Simulation summary

A neutral interstitial nitrogen atom (N_i) in As [P-3m1] (simulation box of 36 atoms) was studied in optB88-vdW, where its calculated gap between filled and empty levels equals 0.000 eV. Within SCAN+rVV10, CdHg2S3 [Cc] is found to have a calculated gap between filled and empty levels of 0.173 eV. Within DFT-r2SCAN, cadmium replacing silver (Cd_Ag) in BaAgSb [P6_3/mmc] (1 out of 8) is found to have a calculated gap between filled and empty levels of 0.000 eV. Within LC-ωPBE, palladium replacing cobalt (Pd_Co) in Mn2CoAl [F-43m] (1 out of 8) is found to have a calculated gap between filled and empty levels of 0.000 eV. P substituting for S (next to 2 S) in KTlS3 [Cc] (1 in 24) was studied in PBEsol+D3, where its calculated gap between filled and empty levels equals 0.276 eV. Within DFT-HSE06, the neutral barium vacancy (V_Ba) (8-fold site) in Ba3CrO5 [I4/mcm] (simulation box of 36 atoms) is found to have a calculated gap between filled and empty levels of 1.133 eV, a net spin moment of the cell of 6 μB and a largest spin moment on one atom of 1.589 μB. Nitrogen replacing oxygen (N_O) (site 1 of 9) in La4LuScO9 [Cm] (1 out of 18) was studied in DFT-r2SCAN, where its calculated gap between filled and empty levels equals 1.460 eV. CdHg5Te6 [P3m1] was studied in HSE12s, where its calculated gap between filled and empty levels equals 0.169 eV. Within DFT-HSE06, nitrogen replacing oxygen (N_O) (site 1 of 9) in US2O9 [P-1] (1 out of 18) is found to have a calculated gap between filled and empty levels of 2.641 eV, a net spin moment of the cell of 1 μB and a largest spin moment on one atom of 0.455 μB. Within TASK, As substituting for S (next to 2 S) in NaTlS3 [Cm] (1 in 18) is found to have a calculated gap between filled and empty levels of 0.831 eV. A neutral iodine-on-tellurium antisite defect (I_Te) in K2TeBr4I2 [I4/m] (simulation box of 36 atoms) was studied in DFT (LDA), where its calculated gap between filled and empty levels equals 0.121 eV. Within DFT-PBEsol, a neutral Nb vacancy (site 6 of 6) in Nb4AsP3 [Pmm2] (32-atom cell) is found to have a calculated gap between filled and empty levels of 0.000 eV. The neutral germanium vacancy (V_Ge) (site 3 of 8) in Sn3Ge4 [Cm] (simulation box of 42 atoms) was studied in DFT-HSE06, where its calculated gap between filled and empty levels equals 0.000 eV. Antimony replacing copper (Sb_Cu) in Cu3N [Pm-3m] (1 out of 24) was studied in DFT-HSE06, where its calculated gap between filled and empty levels equals 0.000 eV. Within SCAN, vanadium replacing zirconium in monoclinic ZrO2 [P2_1/c] (1 out of 8) is found to have a calculated gap between filled and empty levels of 1.254 eV. Within DFT-PBEsol, ruthenium replacing magnesium (Ru_Mg) in γ-Mg2SiO4 (1 out of 8) is found to have a calculated gap between filled and empty levels of 1.432 eV. Within DFT-PBEsol, cobalt replacing aluminum (Co_Al) in calcium titanate-type MgAl2O4 (1 out of 20) is found to have a calculated gap between filled and empty levels of 0.233 eV. Silicon replacing indium (Si_In) (site 2 of 3) in In3Al3P5As [P1] (1 out of 6) was studied in TM, where its calculated gap between filled and empty levels equals 0.000 eV. Manganese replacing copper (Mn_Cu) in 2H-CuAlO2 [P6_3/mmc] (1 out of 8) was studied in SCAN0, where its calculated gap between filled and empty levels equals 1.456 eV, its net spin moment of the cell equals 4 μB and its largest spin moment on one atom equals 4.095 μB. Cl substituting for Se (site 1 of 2) in CuSe2Br [P21/c] (1 in 16) was studied in HSE06+D3(BJ), where its calculated gap between filled and empty levels equals 0.900 eV, its net spin moment of the cell equals 1 μB and its largest spin moment on one atom equals 0.316 μB. Within DFT-HSE06, the neutral lithium vacancy (V_Li) (site 6 of 6) in Li6CuB4O10 [P1] (simulation box of 42 atoms) is found to have a calculated gap between filled and empty levels of 2.409 eV, a net spin moment of the cell of 1 μB and a largest spin moment on one atom of 0.745 μB. Within DD-RSH-CAM, Sr2MgPoO6 [C2/m] is found to have a calculated gap between filled and empty levels of 4.114 eV. Arsenic replacing tellurium (As_Te) (site 2 of 4) in Hg2ZnSTe2 [Cm] (As doping level: 25%) was studied in N12, where its calculated gap between filled and empty levels equals 0.000 eV. Titanium replacing mercury (Ti_Hg) in wurtzite-stannite Cu2HgSiS4 (1 out of 4) was studied in DFT-HSE06, where its calculated gap between filled and empty levels equals 1.197 eV, its net spin moment of the cell equals 2 μB and its largest spin moment on one atom equals 1.576 μB.